DFT results

zinc-blende GaAs (F-43m), interstitial C, charge 0, spin 1, about Cs symmetry, nucleus: As with 4 Ga at 2.42 to 2.46 Å, 4.91 Å from the atom with the most spin, mean of 2 alike / HSE06 (remark: the isotropic part lacks core polarization; in a test radical the isotropic part was over 25% off the all-electron value) / ⁷⁵As hyperfine principal component A_1 (ordered by increasing magnitude): 25.8 MHz / arsenic-75 hyperfine tensor eigenvalue with the middle absolute value: 26.9 MHz / largest-magnitude principal value of the ⁷⁵As hyperfine tensor: 39.9 MHz